{"compound": "amorphous InGaZnO₄ (a-InGaZnO₄)", "system": "Zn atom (bonded to 5 O; 3.15 Å from the defect) at an O vacancy (charge 0; the missing O was bonded to 2 Ga and 1 Zn; nearest metals Ga at 1.6 Å, Zn at 1.6 Å, Ga at 1.7 Å, Zn at 3.1 Å and In at 3.3 Å)", "method": "DFT (r2SCAN)", "remark": "not checked against measurements; a learned potential made the glass; with the core hole its sign may differ", "initial-state ΔBE(Zn 1s) vs. the Zn mean in the defect-free film [eV]": 0.10, "initial-state ΔBE(Zn 1s) vs. the same atom without the defect [eV]": 0.26}
{"compound": "anatase TiO₂ co-doped with 1 La and 1 Sb on Ti sites per 8 formula units", "system": "most stable of the configurations tested, unstressed, P1 space group, axes in the ideal anatase setting with a ≤ b", "method": "DFT (LDA)", "remark": "not checked against measurements", "a-axis length [angstrom]": 3.744, "cell parameter along the b axis [angstrom]": 3.831, "lattice constant c [angstrom]": 10.363, "V/Z [Å^3]": 37.15, "maximum absolute deviation of the lattice angles α, β, γ from 90° [°]": 0.8}
{"compound": "H-saturated Si(100)-(2×1) dimer surface, one H per dimer atom", "system": "reaction Si-H* + HfCp(NMe2)3 → Si-Hf(C5H5)(NMe2)2* + HNMe2 (ligand exchange on a hydrogen-ended surface), lateral cell area of 1.18 nm²", "method": "rev-vdW-DF2//r2SCAN+rVV10", "remark": "not checked against measurements", "E_ads before reaction (negative = bound) [eV]": -0.64, "energy of reaction between isolated reactants and isolated products [eV]": -0.12, "reaction energy from separated reactants to separated products, best site found [eV]": -0.18, "reaction energy excluding product desorption (separated reactants to adsorbed products) [eV]": -0.44, "energy required to desorb the gaseous product [eV]": 0.32}
{"compound": "a-InGaZnO (In:Ga:Zn = 1:4:1) with one O atom replaced by F", "system": "O site, pre-defect bonds to Ga of 1.81/1.93/1.94 Å, E_F = E_C, vs. ½F₂ and ½O₂", "method": "HISS", "remark": "a learned potential made the glass; not checked against measurements; one site in one model", "formation energy in charge state +1 [eV]": 0.08}
{"compound": "gas-phase dissociative electron attachment e⁻ + IrMe(CO)4 → Ir(CO)4 + CH3⁻", "method": "B2GP-PLYP-D3(BJ)//ωB97X-D3(BJ)", "remark": "not checked against measurements", "thermodynamic energy threshold E_thr at 0 K [eV]": 2.42}
{"compound": "C", "space_group": "Fd-3m", "system": "S on C's site, charge +2, no free-carrier scattering, 1e20 defects/cm³", "method": "PBEsol (partly with r2SCAN force constants) + T-matrix and Boltzmann transport", "remark": "the same calculation in r2SCAN missed its lab check on dopants that give free carriers; from a small supercell, whose images affect the defect strongly", "relative lowering of the 300 K lattice thermal conductivity [%]": 58, "added lattice thermal resistivity Δ(1/κ_L) at 300 K [m K/kW]": 0.60}
{"compound": "polar o-HfO₂ with 6.25% of the cations replaced by Y and 1.56% of the O sites left vacant as compensation", "system": "σ = 0, Hf₃₀Y₂O₆₃ SQS (one configuration), lowest path found for P reversal of 32 f.u., no constraint on the path", "method": "DFT (LDA)", "remark": "not checked against measurements", "energy barrier for polarization reversal [meV per formula unit]": 49.5}
{"compound": "Mo_1 on Al(110)", "method": "transition-state theory on PBEsol with r2SCAN+rVV10's prefactor", "remark": "the same calculation in r2SCAN+rVV10 missed its lab check on barriers; the adatom is metastable, as it's lower once it enters or rearranges the surface", "hopping rate per path in the second easiest direction at 25 °C [s⁻¹]": 2.7e-26, "hopping rate per path in the second easiest direction at 100 °C [s⁻¹]": 1.3e-18, "hopping rate per path in the second easiest direction at 250 °C [s⁻¹]": 7.6e-10, "hopping rate per path in the second easiest direction at 400 °C [s⁻¹]": 5.5e-05}